First-principles data

Task: estimate the WC result for YAgSeS in Cm.
Answer: electron effective mass m* 0.39 m_0

Q: What does r2SCAN give for Ga₂Al₂B₃P₇ in Imm2 (remark: doubtful)?
A: The electron effective mass m* is 0.35 m_0.

Task: estimate the LMBJ result for CsInS₂ in I4̄m2.
Answer: electron effective mass m* 0.36 m_0

Task: estimate the HSE06 result for Y₂TeH₄ in R3̄m (remark: doubtful).
Answer: electron effective mass m* 0.98 m_0

Q: What does HSE06 give for AgCuCdGeS₄ in I4̄?
A: The electron effective mass m* is 0.18 m_0.

Task: estimate the LDA result for BaSrMg₃O₅ in Imm2.
Answer: electron effective mass m* 0.42 m_0

Q: What does PBEsol+SOC give for LaSeCl in F4̄3m (remark: doubtful)?
A: The electron effective mass m* is 3.31 m_0.

Q: What does r2SCAN give for Na₂Rb₂SSe in P4mm?
A: The electron effective mass m* is 0.31 m_0.

Q: What does vdW-DF2 give for CaHgO₂ in P6₃/mmc?
A: The electron effective mass m* is 0.54 m_0.

Q: What does PBEsol give for Lu₄Te₃SeS₃ in C2?
A: The electron effective mass m* is 0.30 m_0.

Task: estimate the optB88-vdW result for YIn2ScO6 in P1.
Answer: electron effective mass m* 0.36 m_0

Q: What does r2SCAN give for CaCdZn₂Se₄ in Pmm2?
A: The electron effective mass m* is 0.16 m_0.

Task: estimate the MVS result for HfMoWO8 in P3m1.
Answer: electron effective mass m* 0.95 m_0

Q: What does SG4 give for Li₂SiSe₃ in Imm2?
A: The electron effective mass m* is 0.39 m_0.

Q: What does mTASK give for B₄NP₂As in Pm (remark: doubtful)?
A: The electron effective mass m* is 0.46 m_0.

Q: What does TASK give for Rb₂PdF₃Cl in Amm2 (remark: doubtful)?
A: The electron effective mass m* is 3.48 m_0.